DFT results

Calculations on AuNSr2 (R-3m, No. 166) with DFT-PBEsol yield a lowest optical phonon at the zone centre (negative if imaginary) of 62.24 cm⁻¹. Calculations on CdKP (P6_3/mmc, No. 194) with DFT (LDA) yield a lowest optical phonon at the zone centre (negative if imaginary) of 50.98 cm⁻¹. With DFT-PBEsol, we obtain for A-type Y2O3 (P-3m1) (+2.25% uniaxial strain along [1-100]) a lowest optical phonon at the zone centre (negative if imaginary) of 139.5 cm⁻¹, a mean lattice thermal conductivity at 300 K of 5.261 W/(m K), a lattice thermal conductivity along the c axis at 300 K of 5.305 W/(m K) and a mean lattice thermal conductivity at 300 K with a single isotope of each element of 5.263 W/(m K). In experiments on unstrained Y2O3 (Ia-3), the thermal conductivity is 13.5 W/(m K) (approximate value). In experiments on unstrained Y2O3 (cubic, Ia-3), the thermal conductivity is 14 W/(m K) (polycrystal, 300 K). With PET-MAD-S 1.6 (machine-learned potential), we obtain for Al5As4In2Sb3 (R3m, No. 160) a lowest optical phonon at the zone centre (negative if imaginary) of 27.06 cm⁻¹. Calculations on At2Cd (R-3m, No. 166) (at a pressure of 1 GPa) with r2SCAN+D3(BJ) yield a lowest optical phonon at the zone centre (negative if imaginary) of 41.52 cm⁻¹. With DFT-PBEsol, we obtain for BiKO6Y2 (R3, No. 146) (at a pressure of 8 GPa) a lowest optical phonon at the zone centre (negative if imaginary) of 110.5 cm⁻¹, a mean electronic relative permittivity of 4.405, a long-wavelength refractive index (mean over directions) of 2.099 and a birefringence (extraordinary less ordinary index) of -0.074. Calculations on Mg3SSe2 (Immm) (at 5 GPa) with DFT-r2SCAN yield a lowest optical phonon at the zone centre (negative if imaginary) of 124.0 cm⁻¹, a mean lattice thermal conductivity at 300 K of 11.14 W/(m K) and a mean lattice thermal conductivity at 300 K with a single isotope of each element of 11.48 W/(m K). Calculations on Cs2F6NaRh (Fm-3m, No. 225) ((001) plane strained biaxially by +3%) with DFT-PBEsol yield a lowest optical phonon at the zone centre (negative if imaginary) of 65.26 cm⁻¹, a mean electronic relative permittivity of 2.572, a long-wavelength refractive index (mean over directions) of 1.604 and a birefringence (extraordinary less ordinary index) of -0.005. With DFT (LDA), we obtain for CuScSe2 (R-3m, No. 166) a lowest optical phonon at the zone centre (negative if imaginary) of 59.22 cm⁻¹. With PET-OMAD-S (machine-learned potential), we obtain for CuHf2Rh (P4/mmm, No. 123) a lowest optical phonon at the zone centre (negative if imaginary) of 75.70 cm⁻¹. With DFT-PBEsol, we obtain for Al2O6W (P-31m, No. 162) (at a pressure of 10 GPa) a lowest optical phonon at the zone centre (negative if imaginary) of 264.0 cm⁻¹, a mean lattice thermal conductivity at 300 K of 33.37 W/(m K), a lattice thermal conductivity across the c axis at 300 K of 31.67 W/(m K), a lattice thermal conductivity along the c axis at 300 K of 36.78 W/(m K) and a mean lattice thermal conductivity at 300 K with a single isotope of each element of 33.83 W/(m K). Calculations on BiCaMg2N (P4/mmm, No. 123) with PET-OMAD-S (machine-learned potential) yield a lowest optical phonon at the zone centre (negative if imaginary) of 68.13 cm⁻¹. With DFT-HSE06, we obtain for ordered Cd0.2Zn0.8S0.6Te0.4 (R3m, No. 160) (at a pressure of 4 GPa) a lowest optical phonon at the zone centre (negative if imaginary) of 25.63 cm⁻¹. With DFT-HSE06, we obtain for AgTi (Pmma, No. 51) ((010) plane strained biaxially by -2.4%) a lowest optical phonon at the zone centre (negative if imaginary) of 94.16 cm⁻¹. Calculations on lithium orthoniobate (I4/mmm, No. 139) (at a pressure of 3 GPa) with DFT-r2SCAN yield a lowest optical phonon at the zone centre (negative if imaginary) of -88.49 cm⁻¹, a mean electronic relative permittivity of 4.546 and a long-wavelength refractive index (mean over directions) of 2.132. With SevenNet-l3i5 (machine-learned potential), we obtain for cerium oxytelluride (P-3m1, No. 164) a lowest optical phonon at the zone centre (negative if imaginary) of 84.13 cm⁻¹.